DFT results

With GGA-PBEsol, we obtain for Mg4Zr4Pd7Pt (Cm) a density of states N(E) averaged over approximately E_F ± 0.4 eV of 0.613 states/eV per atom. Calculations on Ga2CS (P-4m2) with r²SCAN yield a conduction-band effective mass of 0.27 m_0. With r²SCAN-L, we obtain for FePt2Ni (P4/mmm, #123) (under +6.75% shear between [110] and [001]) a total magnetic moment per atom of 1.21 μB per atom. In the lab, unstrained Cu2HgGeS4 (high-temperature orthorhombic, Pmn21) shows a band gap of 1.6 eV. Calculations on stannite-type Cu2HgGeS4 (-2% uniaxial strain parallel to [100]) with r²SCAN+D3(BJ)+SOC yield a calculated lowest direct bandgap of 0.386 eV. Experiment gives CeNi (Cmcm) a band gap of 0 eV (a metal, no gap). Calculations on CeNi (R-3m, #166) with OFR2 yield a calculated E_g of 0.00 eV. With TASK, we obtain for Hf2Sn3S4Se6 (P3m1, #156) (+0.75% biaxial strain parallel to (0001)) a calculated E_g of 1.30 eV. In the lab, La2Zr2O7 (pyrochlore, Fd-3m) shows a density of 6.05 g/cm³ (ceramic, theoretical X-ray density, XRD lattice constant). Calculations on lanthanum zirconium oxide (C2/m, #12) with HSE yield a unit-cell edge length a of 7.124 Å, a b of 10.10 Å, a c of 5.657 Å, a mass per unit volume of 4.758 g/cm3, a mean distance to the closest neighbouring atom of 2.054 Å and a β angle of the conventional unit cell of 100.9 °. Calculations on ScRhAuSn (I-4m2, #119) with LAK (remark: doubtful: it includes the strain energy of another functional's geometry) yield a heat of formation of -0.53 eV/atom. With GGA-PBE, we obtain for CaMg2Co6Ni3 (R-3m, #166) a volume of 13.5 Å³ per atom. Calculations on Ba3HfZr2As6 (C2/m, #12) (lattice parameters set to Ba3HfZr2P6 values) with HSE yield a calculated E_g of 0.00 eV. With r²SCAN, we obtain for V4Pd4AgAu3 (C2, #5) (remark: doubtful: it includes the strain energy of another functional's geometry) a heat of formation of -0.11 eV/atom. With r²SCAN, we obtain for V6Cu3Ag (Amm2) (+1% biaxial strain in the (100) plane) a unit-cell edge length a of 4.266 Å, a b of 4.344 Å, a c of 14.37 Å, a mass per unit volume of 7.537 g/cm3, a mean distance to the closest neighbouring atom of 2.546 Å and a minimum first-shell distance around Ag of 2.559 Å. Calculations on Bi5SnS5 (C2/m, #12) with DFT-LDA yield a heat of formation of -0.22 eV/atom. With rVV10, we obtain for NaLiNb2S4 (P-3m1, #164) a conduction-band effective mass of 0.63 m_0. Calculations on GeSb4S7 (P-3m1, #164) with GLLB-SC yield a calculated lowest direct bandgap of 0.883 eV. Calculations on AgAlZrTe4 (I-4) with MACE-MPA-0 (machine-learned potential) yield a lowest zone-center optical phonon frequency (negative if imaginary) of 25.39 cm^-1. Calculations on Be6CdHgTe8 (F-43m, #216) with SCAN yield a strong-absorption onset (α = 10 μm⁻¹) of 2.760 eV, a 589 nm reflectivity of 27.18 %, an index of refraction at 589 nm of 3.171, a 589 nm extinction coefficient of 0.145, an index of refraction at 193 nm of 1.540 and a 193 nm extinction coefficient of 2.668. Calculations on MoZr2Se3Te3 (P3m1) with rev-vdW-DF2 yield a heat of formation of -0.84 eV/atom. With r²SCAN, we obtain for InAl3BAs5 (Cm) a calculated E_g of 0.98 eV. With r²SCAN, we obtain for Ba3SiS4O (R3m, #160) (at 1.5 GPa) a volume of 27.1 Å³ per atom. With rev-vdW-DF2, we obtain for NbRu5CoAl5 (I-4m2, #119) a density of states N(E) averaged over approximately E_F ± 0.4 eV of 0.590 states/eV per atom. With BLYP, we obtain for IrPtRh4Ni2Al8 (Imm2, #44) (-3% uniaxial strain parallel to [001]) a calculated E_g of 0.00 eV. Calculations on Hf4SnS3Se7 (P3m1) (+1.6% uniaxial strain along [1-100], other dimensions held) with HSE06+D3 yield a mean distance to the closest neighbouring atom of 2.619 Å, a minimum first-shell distance around S of 2.544 Å and a longest S bond length in the first coordination shell of 2.604 Å. Calculations on K3BSb2 (C2/c) with PET-MAD-S 1.6 (machine-learned potential) yield a Voigt–Reuss–Hill shear modulus of 6.83 GPa, an aggregate Young's modulus Y (VRH) of 17.73 GPa, a Poisson's ratio (Voigt–Reuss–Hill average) of 0.298, a longitudinal acoustic velocity (polycrystalline average) of 2.928 km/s, an isotropic aggregate V_S of 1.571 km/s and an elastic Debye temperature θ_D of 156.5 K. Calculations on MgZn2O3 (P-3m1, #164) (-0.8% biaxial strain parallel to (0001)) with rigid-ion Morse (force field) yield a volume of 9.1 Å³ per atom. With r²SCAN, we obtain for InSH (P-6m2) a second-order elastic constant C44 of -7.26 GPa. With EAM (force field), we obtain for Ag7Cu (C2/m, #12) (remark: without LO-TO splitting) a highest-frequency Γ mode without LO–TO splitting of 181 cm^-1. Calculations on tetragonal barium tungsten oxide (-1.2% uniaxial strain parallel to [001]) with PET-OMAD-S (machine-learned potential) yield a strain energy per atom of 0.434 meV/atom and a uniaxial tensile stress (negative in compression) of -0.692 GPa. With vdW-DF3-opt1, we obtain for C12H10Br2ZnN2O4 (P-1, #2) a conduction-band effective mass of 2.28 m_0. Calculations on LiSbF6 (Fm-3m) with GGA-PBEsol yield a static relative permittivity of 5.0. With r²SCAN+rVV10, we obtain for Hf4VS8Te2 (P3m1, #156) a heat of formation of -1.56 eV/atom. With revTPSS, we obtain for NiRu (Pm-3m, #221) (lattice parameters set to NiCu values) a total magnetic moment per atom of 0.00 μB per atom.